First-principles data

r²SCAN predicts that SrZn<sub>4</sub>Ga<sub>2</sub> (space group No. 65) has a R at λ = 450 nm of 68 %, a R at λ = 550 nm of 65 %, a R at λ = 633 nm of 57 % and a R at λ = 650 nm of 57 %.

r²SCAN gives KSrPd4 (space group F-43m) a R at λ = 450 nm of 52 %, a R at λ = 550 nm of 52 %, a R at λ = 633 nm of 55 % and a R at λ = 650 nm of 58 %.

r2SCAN+rVV10 predicts that HfTe<sub>2</sub> (space group No. 186) has a R at λ = 450 nm of 22 %, a R at λ = 550 nm of 44 %, a R at λ = 633 nm of 54 % and a R at λ = 650 nm of 55 %.

r²SCAN gives KPb(CO3)2 (space group C2/c) a R at λ = 450 nm of 10 %, a R at λ = 550 nm of 11 %, a R at λ = 633 nm of 4 % and a R at λ = 650 nm of 4 %.

r²SCAN gives AgAu<sub>7</sub>Ga<sub>2</sub>Sn<sub>2</sub> (space group No. 139) a R at λ = 450 nm of 73 %, a R at λ = 550 nm of 79 %, a R at λ = 633 nm of 79 % and a R at λ = 650 nm of 79 %.

r²SCAN gives YGaAl<sub>2</sub> (space group No. 63) a R at λ = 450 nm of 58 %, a R at λ = 550 nm of 55 %, a R at λ = 633 nm of 55 % and a R at λ = 650 nm of 54 %.

r²SCAN predicts that In2Ga5Al (space group P-1) has a R at λ = 450 nm of 84 %, a R at λ = 550 nm of 82 %, a R at λ = 633 nm of 82 % and a R at λ = 650 nm of 81 %.

r²SCAN gives SrPdGe (space group No. 14) a R at λ = 450 nm of 44 %, a R at λ = 550 nm of 52 %, a R at λ = 633 nm of 53 % and a R at λ = 650 nm of 54 %.

r²SCAN predicts that LaAlGe<sub>2</sub> (space group No. 63) has a R at λ = 450 nm of 57 %, a R at λ = 550 nm of 58 %, a R at λ = 633 nm of 58 % and a R at λ = 650 nm of 58 %.

r²SCAN gives Ti2FeGa2 (space group I41/amd) a R at λ = 450 nm of 53 %, a R at λ = 550 nm of 55 %, a R at λ = 633 nm of 59 % and a R at λ = 650 nm of 59 %.

r2SCAN+rVV10 gives Sr<sub>3</sub>Rh<sub>2</sub>Sb<sub>4</sub> (space group No. 12) a R at λ = 450 nm of 40 %, a R at λ = 550 nm of 46 %, a R at λ = 633 nm of 48 % and a R at λ = 650 nm of 48 %.

r²SCAN predicts that MgGa<sub>3</sub> (space group No. 139) has a R at λ = 450 nm of 88 %, a R at λ = 550 nm of 88 %, a R at λ = 633 nm of 88 % and a R at λ = 650 nm of 87 %.

r²SCAN predicts that Ca<sub>2</sub>Ir<sub>2</sub>In (space group No. 15) has a R at λ = 450 nm of 46 %, a R at λ = 550 nm of 46 %, a R at λ = 633 nm of 46 % and a R at λ = 650 nm of 45 %.

r²SCAN gives NbPd<sub>4</sub>In (space group No. 12) a R at λ = 450 nm of 58 %, a R at λ = 550 nm of 56 %, a R at λ = 633 nm of 56 % and a R at λ = 650 nm of 57 %.

r²SCAN predicts that Sr2NiRh3Ga4 (space group P-4m2) has a R at λ = 450 nm of 56 %, a R at λ = 550 nm of 58 %, a R at λ = 633 nm of 63 % and a R at λ = 650 nm of 64 %.

r2SCAN+rVV10 predicts that Hg3CdH4 (space group Immm) has a R at λ = 450 nm of 43 %, a R at λ = 550 nm of 43 %, a R at λ = 633 nm of 34 % and a R at λ = 650 nm of 32 %.